Formula & Symmetry & Functional & Result \\
\hline
Mn3SeS2 & P-62m & a study of an altermagnet's splitting in HSE06 (with r2SCAN+rVV10's k-mesh correction) & mean altermagnetic splitting in HSE06 0.273 eV \\
AgAsTeO6 & P312, No. 149 & r2SCAN meta-GGA & volume 12.9 Å³/atom \\
Na2PtH4 & I4/mmm, No. 139 & r2SCAN meta-GGA & density 4.53 g/cm³; energy above competing phases -31 meV/atom; cohesive energy 2.90 eV/atom \\
sodium bismuth titanate & P4mm, No. 99 & r2SCAN meta-GGA & energy of formation -2.61 eV/atom \\